First-principles data

AsF5 (I4/m) / r2SCAN+rVV10 / formation energy per atom: -2.22 eV/atom